optB88-vdW on rev-vdW-DF2 geometries gives an ordered monolayer of the carboxylic acid C13H23F3O2 (R-COOH → RCOO* + H*, R = 12,12,12-trifluorododecyl, H* on a surface anion) on uncoated GaN(10-10) substrate (3.04 molecules per nm², 1 per cell) (remark: this kind of calculation missed its lab check; such changes were mostly too negative) a vacuum level shift ΔE_vac on coating, excluding band bending of -0.79 eV.
RPBE//r²SCAN+rVV10 gives the removal of one surface atom as CF2(g) on diamond(100)-(2×1), with one H on each dimer atom, after replacing 7.9 H per nm² by F (1.01 nm² cell) (remark: not checked against measurements; an upper bound) a lowest removal energy found among the sites, with any ligands supplied by the surface of 7.33 eV.
DFT-r2SCAN predicts that an O atom (bonded to 3 Ga; 3.17 Å from the defect) at interstitial H (charge -1; as a hydroxyl; nearest metals Ga at 2.4 Å, Zn at 2.4 Å, Ga at 2.5 Å, Ga at 2.5 Å and In at 2.8 Å) in amorphous In-Ga-Zn oxide (In:Ga:Zn = 1:4:1) (remark: not checked against measurements; a learned potential made the glass; metals trap two of the electrons, and in HSE06 such forms are almost never as stable as charge +1; without the cell's charged background, about 0.2 eV higher per unit of positive charge; with the core hole its sign may differ) has an O 1s binding energy shift without final-state effects, relative to the O average in the defect-free film of 0.15 eV and an initial-state O 1s core-level binding energy shift relative to the same atom in the defect-free structure of -0.03 eV.
HSE06 on r²SCAN geometries predicts that a Zn atom (neighbours O at 1.87, 1.94, 1.98 and 2.01 Å; nearest metal In at 3.05 Å; 2.19 Å from the defect) at an O vacancy (charge +2; the missing O was bonded to 2 In, 1 Ga and 1 Zn; nearest metals Zn at 2.2 Å, Ga at 2.3 Å, In at 2.5 Å, In at 2.5 Å and Ga at 3.2 Å) in amorphous 4:1:1 indium-gallium-zinc oxide (remark: such values missed their lab check; a learned potential made the glass; includes a lasting rearrangement of the glass) has a ⁶⁷Zn quadrupole coupling constant (C_Q) of -21.8 MHz and an asymmetry ηQ of the quadrupole coupling tensor of 0.76.